Calculated properties

Q: What does ωB97M-V//ωB97X-D3(BJ) give for gaseous B(SiH3)Cl2 (name: dichloro(silyl)borane)?
A: The cation relaxation energy (E<sub>relaxed</sub> − E<sub>neutral</sub> geometry) is -0.84 eV and the E(anion//anion) − E(anion//neutral) is -0.35 eV.

Q: What does B3LYP-D4/C-PCM with no outer waters give for [Ru(C<sub>6</sub>H<sub>4</sub>O<sub>2</sub>)(OH)(H<sub>2</sub>O)<sub>3</sub>] dissolved in water (octahedral, doublet, ligand bound by 2 phenolic O; ligand, in any protonation state: catecholate)?
A: The internuclear distance between the most positively charged H and the O bonded to it is 0.972 angstrom, the vibrational zero-point energy is 461.0 kJ/mol and the ligancy of Ru is 6.

Task: estimate the a mean-field microkinetic model on rev-vdW-DF2 (worse than guessing on published processes) result for thermal ALD growth of Mo on the Mo(321) surface by alternating pulses of CpMo(η3-allyl)(CO)2 and O<sub>3</sub> (doses: 10 Pa for 2 s then 100 Pa for 10 s, with 5 s purges) (remark: this model missed its lab check; every site acts as a step edge in the model; the precursor already loosens a ligand as it lands; the model has no sink for the precursor's carbon, so any that stays limits growth; saturation is unsure, as dense layers rebuild the surface; by-products leave only because the model's crowding weakens their binding; self-limited growth).
Answer: net Mo atom uptake per ALD cycle at 300 °C 2.3 atoms/nm² and net Mo atom uptake per ALD cycle at 400 °C 2.2 atoms/nm²

Task: estimate the r²SCAN result for an O atom (bonded to 4 In; 2.79 Å from the defect) at interstitial H (charge -1; as a hydroxyl; nearest metals In at 2.6 Å, In at 2.7 Å, In at 3.0 Å, In at 3.1 Å and In at 3.2 Å) in amorphous In2O3 (remark: not checked against measurements; a learned potential made the glass; it may ionize in a larger cell; metals trap two of the electrons, and in HSE06 such forms are almost never as stable as charge +1; includes a lasting rearrangement of the glass; without the cell's charged background, about 0.2 eV higher per unit of positive charge; with the core hole its sign may differ).
Answer: initial-state O 1s core-level binding energy shift relative to the O average in the defect-free film 0.34 eV and initial-state contribution to the O 1s binding energy shift, referenced to the same atom with no defect present -0.11 eV

Q: What does LAK with a full core hole on r2SCAN geometries give for an O atom (neighbours Ga at 1.89 Å (which has 4 O), Zn at 1.97 Å (4 O), Zn at 2.01 Å (4 O), Zn at 2.04 Å (4 O); 2.21 Å from the defect) at an O vacancy (charge +2; the missing O was bonded to 2 Ga and 1 Zn; nearest metals Ga at 1.7 Å, Zn at 1.9 Å, Ga at 1.9 Å, Zn at 3.3 Å and In at 3.3 Å) in a-InGaZnO (In:Ga:Zn = 1:1:2) (remark: such values missed their lab check; a learned potential made the glass; the structure isn't a minimum in HSE06; includes a lasting rearrangement of the glass)?
A: The O K-edge onset energy relative to that of the same atom in the defect-free cell is 0.98 eV and the O K-edge NEXAFS centroid shift referenced to the same atom without the defect is -0.04 eV.

Task: estimate the one-shot HSE06 on r2SCAN+rVV10 orbitals and geometries result for a freestanding (001)-oriented tetragonal HfO<sub>2</sub> (P42/nmc) thin film with a thickness of 6 cation layers (orientation given for a 3.6 × 3.6 × 5.2 Å bulk cell, each surface carrying 1 adsorbed HF per 25 Å²) (remark: not checked against measurements; the film left that phase as it relaxed, and what it became depends on the search).
Answer: slab energy in excess of the bulk crystal and free HF at 0 K, divided by the total area of both surfaces -0.312 J/m2, E<sub>rel</sub> w.r.t. monoclinic P21/c bulk and HF(g) at 0 K 72.9 meV per cation and mean HF uptake energy per molecule, relative to the adsorbate-free film (negative if downhill) -2.610 eV

Q: What does r2SCAN+rVV10 give for the reaction Mg(C5H5)2(g) + H* → MgC5H5* + C5H6(g) (exchange with a surface group; the molecule's C atom bonds to the surface group's H atom, and the rest of the molecule stays on the surface) at a surface N atom on H/AlN(000-1) (H-covered to 0.75 monolayer, 1.00 nm² periodic surface cell) (remark: crowded by its periodic images)?
A: The zero-point correction to the activation barrier (from an intermediate) is -0.08 eV and the zero-point correction to E<sub>TS</sub>, with the separated reactants as the zero of energy is -0.10 eV.

Q: What does rev-vdW-DF2 give for the band of the antisymmetric C-H stretch of CH2 bonded to C and N (one mode per cell) at the reacting site after the step Hf(NEtMe)4 → Hf(NEtMe)3* + NEtMe* on pristine β-Si<sub>3</sub>N<sub>4</sub>(0001) (supercell cross-section 1.5 nm²) (remark: the product may have lower forms)?
A: The average length of the stretching bonds is 1.115 angstrom.

Task: estimate the PBEsol (partly with r2SCAN force constants) + T-matrix and Boltzmann transport result for the N<sub>i</sub> defect in zinc-blende GaAs in F-43m (q = -1, defect density 1×10²⁰ cm⁻³, without phonon-carrier scattering) (remark: the same calculation in r2SCAN missed its lab check on dopants that give free carriers; the defect's scattering is probably a little low; from a small supercell, whose images affect the defect strongly; rough, as it relaxed to another structure than r2SCAN's; that move may be an artifact of one k-point; rough, as its distortion may be an artifact of one k-point).
Answer: reduction in lattice thermal conductivity at 300 K 52 % and 300 K thermal resistivity rise due to defects 30 m K/kW

Q: What does DD-r2SCAN give for a vacancy of O in HfSiO4 in I41/amd (net spin 0 μB at charge +2 and 1 μB at charge +1) (remark: one charge is never the lowest (negative U); one vibration describes it poorly; other motions may carry the capture; such barriers missed their lab check, and real ones can be far lower)?
A: The Marcus electron-capture barrier, q = +2 is 0.31 eV.

Task: estimate the harmonic transition-state theory on rev-vdW-DF2 result for the formation of MoO<sub>2</sub>(NH<sub>3</sub>)* and Cl* from MoO<sub>2</sub>(NH<sub>3</sub>)Cl* on the Mo/N-terminated β-Mo<sub>2</sub>N(001) slab (remark: this method missed its lab check on barriers; the barrier may be too low, as DFT didn't follow the whole path).
Answer: log10 of the rate constant of the forward reaction in s⁻¹ at 200 °C 8.1, log10 of the rate constant of the forward reaction in s⁻¹ at 300 °C 8.9, log10 of the rate constant of the forward reaction in s⁻¹ at 400 °C 9.5 and log10 of the backward rate constant in site⁻¹ s⁻¹ at 300 °C and unit coverages 5.3

Q: What does HSE06 on r2SCAN geometries give for an added Ga atom in a-SiN:H (H content 20 at.%) (+2 charge state, Fermi level at the middle of the gap, averaged over supercells using the most stable site in each) (remark: not checked against measurements; the glass is a bond-switching model; charge or spin leaves the guest in some cells; the guest binds to a flaw of the glass in some cells)?
A: The E<sub>sol</sub> vs. isolated Ga atom is 0.36 eV.

Q: What does r²SCAN give for an ordered alloy with C substituting for 1 of 8 In atoms in InP in F-43m (neutral In<sub>7</sub>CP<sub>8</sub> supercell, space group F-43m, (111)[11-2] shear, all other stress components relaxed) (remark: on a k-mesh that may miss the band edges)?
A: The computed bandgap E<sub>g</sub> under 0% shear deformation (lowest empty minus highest filled level, zero when the guest atom adds free electrons or holes) is 0.00 eV, the computed bandgap E<sub>g</sub> under 1.4% shear deformation (lowest empty minus highest filled level, zero when the guest atom adds free electrons or holes) is 0.00 eV, the computed bandgap E<sub>g</sub> under 3.5% shear deformation (lowest empty minus highest filled level, zero when the guest atom adds free electrons or holes) is 0.00 eV, the computed bandgap E<sub>g</sub> under 7% shear deformation (lowest empty minus highest filled level, zero when the guest atom adds free electrons or holes) is 0.00 eV, the computed bandgap E<sub>g</sub> under 10.5% shear deformation (lowest empty minus highest filled level, zero when the guest atom adds free electrons or holes) is 0.00 eV and the computed bandgap E<sub>g</sub> under 14% shear deformation (lowest empty minus highest filled level, zero when the guest atom adds free electrons or holes) is 0.00 eV.

Task: estimate the rev-vdW-DF2 result for one gallium atom on an unsupported, defect-free monolayer of 1H-NbS<sub>2</sub> (adatom binding site, substrate supercell of 48 atoms).
Answer: work function on the adatom side of the sheet 5.75 eV

Q: What does PBEsol ΔSCF on r2SCAN+rVV10 geometries give for a surface W atom (bonded to 10 W, and to Cl of the adsorbate; level with the adsorbate-free surface's top heavy atom; one of 5 alike) beside the adsorbed product of the step MoO2Cl* → MoO2* + Cl* (earlier: MoO2Cl2 dissociates at its bond to Cl) on bare W(110) (coverage 0.88 per nm²) (remark: its lab check passed, but had no case like this; the product may have lower forms)?
A: The binding energy E<sub>b</sub> of the tungsten 4f7/2 level with respect to the Fermi energy after calibration to one experimental line is 31.17 eV and the W 4f7/2 core-level shift with respect to the substrate line is -0.22 eV.

Q: What does r²SCAN give for As on Ge's site next to F on O's site in rutile GeO2 in P42/mnm (charge 0, atom: As with 5 O at 1.85 to 2.12 Å and 1 F at 2.31 Å, part of the defect)?
A: The ground-state Bader charge of As is 1.92 e.

Q: What does r2SCAN+rVV10 give for the etch step (*Si)SiF3 + H2O2(g) → *Si(OH) + SiF3(OH)(g) (H2O2 breaking the last Si-Si back bond; once the site has reacted with 2 HF) on Si(111), with one H on each top Si atom (1.15 nm² cell) (remark: not checked against measurements)?
A: The E<sub>ads</sub> of the reactant prior to reaction (more negative = stronger binding) is -0.31 eV, the ΔE<sub>rxn</sub> (separated reactants → separated products) is -5.24 eV, the reaction energy to the adsorbed products, referenced to the separated reactants, excluding desorption is -5.67 eV and the reaction energy of the product desorption step is 0.43 eV.

Task: estimate the PW6B95-D3(BJ)//ωB97X-D3(BJ) result for the gas-phase silylation RhCp(CO)2 + SiH4 → Rh(SiH3)(CO)2 + CpH (remark: not checked against measurements; a lower saddle may exist).
Answer: enthalpy change at 298 K from the separated reactants to the singlet activated complex of step 2 of 2 135.0 kJ/mol

Q: What does PBE0-D3(BJ)/SMD//B3LYP-D4 with no outer waters give for the aqueous conversion of [Ti(C2O4)2(OH)2]²⁻ (distorted octahedral, singlet, ligand bound by 4 carboxyl O) to [TiO(C2O4)2]²⁻ (square pyramidal, singlet, ligand bound by 4 carboxyl O) (balanced by liquid water; ligand, in any protonation state: oxalate) (remark: not checked against measurements)?
A: The change in standard Gibbs free energy at 25 °C is 10.1 kJ/mol.

Task: estimate the r²SCAN result for Nb on Zr's site in monoclinic ZrO2 in P21/c (in its lowest form at each charge) (remark: the supercell may bias an open shell's anisotropy; not checked against measurements).
Answer: formation energy sensitivity to equibiaxial tensile strain in the (001) plane for the defect with charge 0, ∂E<sub>form</sub>/∂ε 48 meV/% and dE_f/dε (uniaxial stress ∥ [100], tensile ε > 0, q = 0) 7 meV/%

Task: estimate the B3LYP-D4/C-PCM result for the aqueous cleavage of the Sn-O bond of Sn(OH)3-OIn(OH)2(H2O) (a cluster model of an oxide of In, Ga, Zn or Sn, such as IGZO or ITO) by F⁻ (3 extra explicit H2O, [etchant] = 1 M, incoming ligand coordinates to the metal first) (remark: this method missed its lab check; the metal has fewer neighbors than in many solids, so may react far more easily than its film; the metal may hold too few waters; ωB97M-V's barriers on metals are below measured ones; forms with a further bridge, which can be much lower, were left out).
Answer: rise in G at 25 °C evaluated between the same two points as the ωB97M-V barrier 39.4 kJ/mol

Q: What does r2SCAN+rVV10//rev-vdW-DF2 give for cyclo[C(CHCH<sub>2</sub>)CHCHCHCH]_ad + O_ad → cyclo[C(CHCH)CHCHCHCH]_ad + OH_ad on the (10-11) surface of Ru (remark: not checked against measurements)?
A: The Δ<sub>r</sub>E for separately adsorbed species is 0.24 eV.

Q: What does r²SCAN give for an O atom (bonded to 2 Ga and 1 Zn; 2.74 Å from the defect) at interstitial H (charge -1; as a hydroxyl; nearest metals Ga at 2.2 Å, Ga at 2.5 Å, Ga at 2.7 Å, Zn at 2.8 Å and In at 3.0 Å) in amorphous InGaZnO<sub>4</sub> (remark: such values missed their lab check; a learned potential made the glass; metals trap two of the electrons, and in HSE06 such forms are almost never as stable as charge +1; includes a lasting rearrangement of the glass)?
A: The C_Q (e²qQ/h) of ¹⁷O is 5.14 MHz and the quadrupolar asymmetry is 0.67.

Task: estimate the HSE06 on r2SCAN geometries result for an H atom (of a hydroxyl; nearest O at 0.968 and 2.31 Å; its O has Zn at 2.02 Å (which has 4 O), Zn at 2.11 Å (5 O), Zn at 2.12 Å (4 O)) at interstitial H (charge +1; as a hydroxyl; nearest metals Zn at 2.3 Å, Zn at 2.4 Å, Zn at 2.5 Å, Zn at 2.7 Å and Zn at 2.7 Å) in amorphous Ga-Zn-O with Ga:Zn = 1:5 (remark: such values missed their lab check, which had only other elements; a learned potential made the glass; includes a lasting rearrangement of the glass).
Answer: ²H C_Q 0.296 MHz and quadrupolar asymmetry 0.02

Q: What does ωB97M-V//ωB97X-D3(BJ) give for gaseous ZrCl2 (name: zirconium dichloride)?
A: The Zr 5s component of the MO hosting the attached electron after geometry relaxation of the anion is 64 %, the Zr 4d component of the MO hosting the attached electron after geometry relaxation of the anion is 34 % and the excess-electron orbital RMS radius (optimised anion) is 2.2 angstrom.

Task: estimate the LAK on r2SCAN geometries result for a Ga atom (bonded to 4 O; 3.82 Å from the defect) at an O vacancy (charge +2; the missing O was bonded to 2 In and 2 Zn; nearest metals Zn at 2.4 Å, In at 2.4 Å, In at 2.4 Å, Zn at 2.9 Å and Zn at 3.4 Å) in a-InGaZnO (In:Ga:Zn = 1:1:4) (remark: such values missed their lab check; a learned potential made the glass).
Answer: gallium-71 quadrupolar coupling C_Q -9.4 MHz

Task: estimate the GGA-PBEsol result for (Ga, Ta) co-doped monoclinic ZrO<sub>2</sub> (P21/c) with 6.25% Ga and 6.25% Ta on the cation sites (fully relaxed, single Zr<sub>28</sub>Ga<sub>2</sub>Ta<sub>2</sub>O<sub>64</sub> SQS) (remark: not checked against measurements).
Answer: orientationally averaged ε<sub>∞</sub> 5.32

Task: estimate the r2SCAN with spin–orbit coupling result for Mg in I4/mmm (remark: not checked against measurements; the lattice has imaginary phonons at 295 K in one or more functionals).
Answer: total Fermi surface area, summed over both spins 37.3 Å⁻², ⟨v<sub>F</sub>⟩ 13.0 ×10⁵ m/s and density of states at the Fermi level 0.425 states/(eV atom)

Task: estimate the PBEsol on HSE06 geometries result for Al<sub>Si</sub>-V<sub>C</sub> in 4H-SiC (4H polytype, charge 0, spin 1/2, on the hexagonal site of C and the quasi-cubic site of Si, about Cs symmetry, nucleus: Si with 4 C at 1.88 to 1.89 Å, 6.27 Å from the atom with the most spin, mean of 2 alike).
Answer: integrated spin magnetization in the atom's Voronoi volume 0.010 electrons

Task: estimate the r²SCAN result for the Sb<sub>Ga</sub> defect in alpha-GaN (charge 0, atom: Sb with 4 N at 2.09 to 2.67 Å, part of the defect).
Answer: ground-state Bader charge of Sb 1.55 e

Task: estimate the ωB97M-V//ωB97X-D3(BJ) result for gaseous Sn(O2CH) (name: (formato)tin) (remark: not checked against measurements).
Answer: ionization energy without geometry relaxation 6.97 eV, adiabatic IP 6.87 eV, adiabatic EA with rearrangement of the anion 0.92 eV and E(neutral) − E(anion) at the rearranged anion geometry 1.46 eV

Task: estimate the B2GP-PLYP-D3(BJ)//ωB97X-D3(BJ) result for the gas-phase dissociative ionization e⁻ + AsH2Me → AsHMe + H⁺ + 2 e⁻ (remark: not checked against measurements).
Answer: reaction threshold energy from thermochemistry at 0 K 16.57 eV